First-principles data

Formula	Symmetry	Case	Method	Remark	Result
CrPSe$_3$	#11	(001) surface plane, outermost layer PSe, subsurface 2 Se	r2SCAN+rVV10	-	outward relaxation of surface P atoms relative to the slab center 0.00 Å; outward relaxation of surface Se atoms relative to the slab center 0.01 Å
KCrV2O7	P2/c	(100) surface, ending in half a plane of K over O	r2SCAN+U	-	outward relaxation of surface K atoms relative to the slab center -0.45 Å
Cu$_3$As$_{0.25}$Fe$_{0.75}$S$_4$	#121	random solid solution	r²SCAN	-	E$_{form}$ -0.38 eV/atom
GaN	P63mc	As migration by the interstitial mechanism, wurtzite, charge +3	r²SCAN	-	migration energy barrier E$_m$ parallel to the (0 0 1) plane 0.97 eV; E$_m$ (3D, upper bound) 1.45 eV
zinc-blende GaAs	F-43m	interstitial As	r2SCAN with HSE06 band edges	-	transition level ε(2+/+) measured from the VBM 0.02 eV; transition level ε(2+/+) measured down from the CBM 1.33 eV; transition level ε(0/−) measured from the VBM 1.02 eV; transition level ε(0/−) measured down from the CBM 0.33 eV
magnesium orthovanadate (Mg$_3$V$_2$O$_8$)	#64	(130) surface plane, outermost layer O (out of MgO$_2$), subsurface MgO (out of MgVO), a half layer of O, V (out of MgVO), O, MgO (out of MgO$_2$) and O, from the bulk band edges	HSE	-	EA 4.50 eV
Nd$_3$NiGaS$_7$	#173	(10-10) surface plane, outermost layer a half layer of Ni, subsurface 2 S	r²SCAN	4f moments left out	magnetic moment within the atomic spheres of the uppermost Ni atoms 1.26 Bohr magnetons
LaBiO$_4$	#15	antisite bismuth on the lanthanum sublattice ($\mathrm{Bi_{La}}$)	DD-RSH-CAM	further charges may be stable	transition level ε(2+/+) measured from the VBM 1.36 eV; transition level ε(2+/+) measured down from the CBM 2.08 eV; transition level ε(+/0) measured from the VBM 1.51 eV; transition level ε(+/0) measured down from the CBM 1.92 eV
SrMg$_2$ Laves phase	-	(0001) surface plane, outermost layer Mg, subsurface Sr and, on the other side, outermost layer Sr, subsurface 3 Mg	r²SCAN	-	average surface energy 0.71 J/m2; isotropic part of the mean tensile surface stress 0.6 N/m
C$_{11}$H$_{11}$NO$_5$Zn	#2	(10-2) surface plane, outermost layer H (out of COH$_2$), subsurface CH$_2$ (out of C$_5$H$_3$), a half layer of H, O (out of O$_2$H), a half layer of H, OH (out of O$_2$H), a half layer of H, N, C$_4$H (out of C$_5$H$_3$), C, ZnCH, O, 3 C, COH (out of COH$_2$) and H, from the bulk band edges	HSE	-	VBM depth below vacuum 6.67 eV
Sn(PF$_6$)F	#1	chlorine at the fluorine position ($\mathrm{Cl_{F}}$), site 1a at 0.54 0.92 0.87	r2SCAN+rVV10 with HSE06 band edges	-	number of unpaired spins in charge state +2 0.00; number of unpaired spins in charge state +1 1; number of unpaired spins in charge state 0 0.00
GaRuSbO$_6$	#102	(110) surface plane, outermost layer 3 O, subsurface Ga$_2$Ru$_2$Sb$_2$O$_6$	r²SCAN	-	E$_{surf}$ 1.28 J/m2
hexagonal Mn$_3$Ge	#194	(10-10) surface plane, outermost layer MnGe, subsurface 2 Mn	r²SCAN	-	magnetic moment within the atomic spheres of the uppermost Mn atoms 4.05 Bohr magnetons
CaCuSF	#129	interstitial hydrogen ($\mathrm{H_{i}}$)	r2SCAN with HSE06 band edges	-	free-to-bound emission linewidth at 300 K (hole capture in charge state -1) 0.48 eV
PbCrO(BO$_3$)	#62	(100) surface plane, outermost layer O (out of 3 O), subsurface B, 2 O (out of 3 O) and O	r2SCAN+U	-	magnetic moment within the atomic spheres of the uppermost Cr atoms 2.34 Bohr magnetons
tungsten sulfoselenide (WSeS)	#164	nitrogen at the sulfur position ($\mathrm{N_{S}}$), in the growth that favours it most	r2SCAN+rVV10 with HSE06 band edges	-	defect formation energy at the valence band maximum (q = 0) 1.50 eV; defect formation energy at the valence band maximum (q = -1) 1.82 eV
Zn2Ni3O8	C2/m	(110) surface, ending in O over O and Zn, from the bulk band edges	HSE	-	EA 5.91 eV
Ag$_2$CrO$_2$(PO$_4$)	#12	(201) surface plane, outermost layer Ag$_2$O, subsurface 3 O, from the bulk band edges	HSE	-	EA 5.19 eV
CsCl-type LaZn	-	(111) surface plane, outermost layer a half layer of Zn, subsurface La	r²SCAN	-	direction-averaged surface stress (tensile positive) 1.1 N/m
Co3S4	Fd-3m	(100) surface, ending in 2 S over 2 Co	r²SCAN	-	workfunction 5.57 eV
Mg$_2$Ge$_3$O$_8$	#12	electron self-trapping	r²SCAN	no self-trapped carrier was found	polaron binding energy 0.00 eV
Y$_{1.25}$Gd$_{0.75}$O$_3$	#206	random solid solution	r²SCAN	-	E$_{form}$ -3.81 eV/atom
Al$_4$SbAs$_3$	#215	(100) surface plane, outermost layer a half layer of Al, subsurface 2 As, from the bulk band edges	r2SCAN+rVV10	-	VBM depth below vacuum 5.70 eV
Cu2ZrIn0.5Al0.5	Fm-3m	random alloy	r²SCAN	-	E$_{form}$ -0.33 eV/atom